Computed values

At the PBEsol ΔSCF on r2SCAN+rVV10 geometries level, a Cl atom (in Cl3Si; bonded to Si; Cl-Si 2.03 Å; one of 4 alike) of the adsorbed product of the step Si2Cl6 → SiCl3* + SiCl3* (SiCl3 = trichlorosilyl) on bare InP(110) surface (surface coverage 0.68 nm⁻²) (remark: not checked against measurements; the product may have lower forms) shows a Cl 2p3/2 XPS chemical shift referenced to the Cl atom bonded to Si in the free Si₂Cl₆ molecule of -1.43 eV.
At the PBEsol ΔSCF on r2SCAN+rVV10 geometries level, a Cl atom (in BCl; bonded to B) of the adsorbed product of the step O-H* + O-BCl2* → (O)2BCl* + HCl (earlier: BCl3 binds at O-H and loses Cl as HCl) on hydroxylated α-Al2O3(0001), with 15.3 bridging OH per nm² (coverage 0.73 per nm²) (remark: not checked against measurements; the product may have lower forms) shows a Cl 2p3/2 XPS chemical shift referenced to the Cl atom bonded to B in the free BCl₃ molecule of -4.30 eV.
At the r2SCAN ΔSCF on r2SCAN+rVV10 geometries level, a Cl atom (bonded to Ta, and to Ru of the surface; one of 4 alike) of intact adsorbed TaCl5 on bare RuAl(110) surface (surface coverage 1.00 nm⁻²) (remark: not checked against measurements; at best metastable, as a reacted form is lower) shows a ΔEB(Cl 2p3/2) + Φ(adsorbate-free surface), relative to the average over 5 Cl bonded to Ta in gaseous TaCl₅ of -2.47 eV, an initial-state part of the Cl 2p3/2 shift (relative to Cl bonded to Ta in gaseous TaCl5, a mean over 5 such atoms, after adding the adsorbate-free surface's work function) of -0.06 eV and a final-state (screening) part of the Cl 2p3/2 shift (relative to Cl bonded to Ta in gaseous TaCl5, a mean over 5 such atoms, after adding the adsorbate-free surface's work function) of -2.41 eV.
According to PBEsol ΔSCF on r2SCAN+rVV10 geometries, a Cl atom (in Cl3Hf; bonded to Hf) of reacted HfCl4 (split into Cl3Hf (on Ga and O) and Cl (on Ga)) on bare β-Ga2O3(010) (coverage 0.73 per nm²) (remark: not checked against measurements; the surface is metastable, as it has a lower form; other products may be lower) has a Cl 2p3/2 XPS chemical shift referenced to the Cl atom bonded to Hf in the free HfCl₄ molecule of -2.35 eV.
At the r2SCAN ΔSCF on r2SCAN+rVV10 geometries level, a Cl atom (in a molecule with no bond to the surface; bonded to Si; one of 2 alike) of intact adsorbed SiMe2Cl2 on amorphous SiO₂ surface at a coverage of 4.1 OH per nm² (surface coverage 0.69 nm⁻²) (remark: not checked against measurements; one small patch, and a learned potential made the glass; the surface is metastable, as it has a lower form) shows a core-level Cl 2p3/2 binding-energy shift (relative to Cl bonded to Si in gaseous SiMe2Cl2) of -0.34 eV, an initial-state part of the Cl 2p3/2 shift (relative to Cl bonded to Si in gaseous SiMe2Cl2) of 0.48 eV and a final-state (screening) part of the Cl 2p3/2 shift (relative to Cl bonded to Si in gaseous SiMe2Cl2) of -0.82 eV.
At the r2SCAN ΔSCF on r2SCAN+rVV10 geometries level, a Cl atom (bonded to B) of intact adsorbed BCl3 on distorted form of the adsorbate-free c-TaN(100) surface (surface coverage 0.65 nm⁻²) (remark: not checked against measurements; the thin slab distorts; the surface is metastable, as it has a lower form; the slab is probably too thin, so it may be 0.4 eV off; a bond of the surface opens) shows a Cl 2p3/2 binding energy shift relative to Cl bonded to B in gas-phase BCl₃ (work function of the adsorbate-free surface added) of -3.22 eV, a Cl 2p3/2 BE shift, initial-state part (adsorbate-free surface WF added, reference: Cl bonded to B in gas-phase BCl₃) of -1.12 eV and a Cl 2p3/2 BE shift due to final-state effects, referenced to Cl bound to B in BCl₃ vapor (WF of the adsorbate-free surface added to the BE) of -2.10 eV.
According to RPBE ΔSCF on r2SCAN+rVV10 geometries, a Cl atom (in Cl3Ta; bonded to Ta, and to 2 Mo of the surface) of reacted TaCl5 (split into Cl3Ta (on Mo) and 2 × Cl (on Mo)) on clean Mo(110) (surface coverage 0.89 nm⁻²) (remark: not checked against measurements; other products may be lower) has a ΔEB(Cl 2p3/2) + Φ(adsorbate-free surface), relative to the average over 5 Cl bonded to Ta in gaseous TaCl₅ of -1.90 eV.
At the HSE06 ΔSCF on r2SCAN+rVV10 geometries level, a Cl atom (bonded to 2 Ga of the surface) of reacted Si2Cl6 (split into Cl4Si2 (on Ga and N) and 2 × Cl (on Ga)) on bare GaN(10-10) surface (surface coverage 1.01 nm⁻²) (remark: not checked against measurements; other products may be lower) shows a Cl 2p3/2 XPS chemical shift referenced to the Cl atom bonded to Si in the free Si₂Cl₆ molecule of -2.53 eV.
According to HSE06 ΔSCF on r2SCAN+rVV10 geometries, a Cl atom (bonded to Si; accepting an H bond from O) of intact adsorbed Si2Cl6 on hydroxylated monoclinic ZrO2(-111), with 4.5 bridging OH per nm² (coverage 0.75 per nm²) (remark: not checked against measurements; partly dissociated, with a bond stretched by over 18%; a bond of the surface opens) has a Cl 2p3/2 XPS chemical shift referenced to the Cl atom bonded to Si in the free Si₂Cl₆ molecule of -3.49 eV.
At the RPBE ΔSCF on r2SCAN+rVV10 geometries level, a Cl atom (in ClMoO2; bonded to Mo, and to Cu of the surface) of the adsorbed product of the step MoO2Cl2 → MoO2Cl* + Cl* on bare Cu(110) (coverage 0.93 per nm²) (remark: not checked against measurements; not fully relaxed in its magnetic state; the product may have lower forms) shows a Cl 2p3/2 binding energy shift relative to Cl bonded to Mo in gas-phase MoO₂Cl₂ (work function of the adsorbate-free surface added) of -3.16 eV.
According to PBEsol ΔSCF on r2SCAN+rVV10 geometries, a Cl atom (bonded to Si) of intact adsorbed SiHCl3 on hydroxylated anatase TiO2(001), with 4.7 terminal OH per nm² (coverage 0.78 per nm²) (remark: not checked against measurements; the real surface's full reconstruction is left out) has a Cl 2p3/2 XPS chemical shift referenced to the Cl atom bonded to Si in the free SiHCl₃ molecule of -1.52 eV.
According to RPBE ΔSCF on r2SCAN+rVV10 geometries, a Cl atom (in Cl3MoO; bonded to Mo, and to Ir of the surface) of reacted MoOCl4 (split into Cl3MoO (on Ir and O) and Cl (on Ir)) on Ir(111), with a quarter layer of O in fcc hollows (2×2) (coverage 0.98 per nm²) (remark: not checked against measurements; other products may be lower) has a Cl 2p3/2 binding energy shift relative to Cl bonded to Mo in gas-phase MoOCl₄ (work function of the adsorbate-free surface added) of -2.07 eV.
According to PBEsol ΔSCF on r2SCAN+rVV10 geometries, a Cl atom (in ClSi; bonded to Si) of reacted SiHCl3 (split into ClSi (on Ta), H (on Ta) and 2 × Cl (on Ta)) on clean Ta(110) (surface coverage 0.81 nm⁻²) (remark: not checked against measurements; other products may be lower) has a Cl 2p3/2 binding energy shift relative to Cl bonded to Si in gas-phase SiHCl₃ (work function of the adsorbate-free surface added) of -2.90 eV.
At the r2SCAN ΔSCF on r2SCAN+rVV10 geometries level, a Cl atom (in Cl3Ti; bonded to Ti, and to Al of the surface; one of 2 alike) of the adsorbed product of the step TiCl4 → TiCl3* + Cl* on clean Al(111) (surface coverage 0.91 nm⁻²) (remark: not checked against measurements; the product may have lower forms) shows a Cl 2p3/2 binding energy shift relative to Cl bonded to Ti in gas-phase TiCl₄ (work function of the adsorbate-free surface added) of -3.01 eV, a Cl 2p3/2 BE shift, initial-state part (adsorbate-free surface WF added, reference: Cl bonded to Ti in gas-phase TiCl₄) of -0.64 eV and a Cl 2p3/2 BE shift due to final-state effects, referenced to Cl bound to Ti in TiCl₄ vapor (WF of the adsorbate-free surface added to the BE) of -2.37 eV.
At the PBEsol ΔSCF on r2SCAN+rVV10 geometries level, a Cl atom (bonded to W; accepting an H bond from O; one of 5 alike) of intact adsorbed WCl6 on amorphous HfO₂ surface at a coverage of 6.7 OH per nm² (surface coverage 0.84 nm⁻²) (remark: not checked against measurements; one small patch, and a learned potential made the glass; at best metastable, as a reacted form is lower; a bond of the surface opens) shows a Cl 2p3/2 XPS chemical shift referenced to the Cl atom bonded to W in the free WCl₆ molecule of -2.99 eV.
At the HSE06 ΔSCF on r2SCAN+rVV10 geometries level, a Cl atom (in Cl3Zr; bonded to Zr; one of 3 alike) of reacted ZrCl4 (split into Cl3HOZr (with OH from the slab, on O) and Cl (on Ge)) on Ge(100)-(2×1):H,OH with one of each on every dimer and all OH along the same edge of the row (surface coverage 0.78 nm⁻²) (remark: not checked against measurements; other products may be lower) shows a Cl 2p3/2 XPS chemical shift referenced to the Cl atom bonded to Zr in the free ZrCl₄ molecule of -2.45 eV.
According to HSE06 ΔSCF on r2SCAN+rVV10 geometries, a Cl atom (in ClF2; bonded to 2 F, and to O of the surface) of reacted ClF3 (split into ClF2 (on O and Zn) and F (on Zn)) on wurtzite (B4) ZnO with a bare (10-10) surface (surface coverage 0.75 nm⁻²) (remark: not checked against measurements; other products may be lower; less sure, as electrons probably drifted into a level that the hole pulls down; functionals disagree widely) has a Cl 2p3/2 binding energy shift relative to Cl bonded to 3 F in gas-phase ClF₃ of -3.72 eV.